DFT results

We ran r2SCAN+U+rVV10 on Tl2VBr2Cl4 (C2/m, monoclinic) and found that its specific heat at constant volume at 298 K is 0.281 J g⁻¹ K⁻¹. We ran r2SCAN meta-GGA on YInTeO6 (P-31c) (at 600 K) and found that its phonon thermal conductivity (κ_ph) is 4.5 W/m·K, its κ_L (isotopically pure) is 4.5 W/m·K, its phonon thermal conductivity κ_ph in grains of size 100 nm is 3.2 W/m·K, its lattice component of thermal diffusivity is 1.5 mm²/s, its C_V is 2.90 MJ/(m³ K) and its heat-capacity-weighted anharmonic phonon linewidth as a percentage of frequency is 2.5.